DFT results

We ran LDA on Bi substituting for Pd in K2PdCl4 [P4/mmm] (1 in 4) and found that its energy of substitution is -0.35 eV. We ran LDA on fluorine replacing oxygen (F_O) (next to 2 Ge and 1 Zr) in orthorhombic Zr₂TiGeO₈ [#47] (1 out of 24) (remark: doubtful: it includes the strain energy of another functional's geometry) and found that its energy of substitution is -0.23 eV. When Si substituting for Ga (site 2 of 3) in Ga5AlN5P [R3] (1 in 10) is calculated with SevenNet-l3i5 (machine-learned potential), the energy of substitution is -0.39 eV. When indium replacing tin (In_Sn) (8-fold site) in orthorhombic Ba₅Sn₃ [#69] (1 out of 12) is calculated with PBEsol, the energy of substitution is 1.02 eV.